Computed values

Ta2ReS2Se4 (space group P3m1) by r2SCAN+D3(BJ) → formation energy -0.72 eV/atom
TaTiZr$_4$N$_6$ (space group Amm2), (100) biaxial strain, ε = -2% by PET-MAD-S 1.6 (machine-learned potential) → energy relative to the unstrained cell 15.84 meV/atom, mean in-plane stress, positive in tension -11.65 GPa
SnCuAu$_2$ (space group P4/mmm) by OFR2 → formation energy 0.03 eV/atom
Au$_7$PdCu (space group P$\bar{3}$1m) by PET-OMAD-S (machine-learned potential) → shear modulus (Hill average) 28.18 GPa, Young's modulus (Hill average) 80.01 GPa, highest zone-centre vibration of the computed cell 179.7 cm⁻¹, energy relative to the P312 order 5.331 meV/atom, Poisson's ratio (Hill average) 0.420, longitudinal speed of sound in a polycrystal 3.389 km/s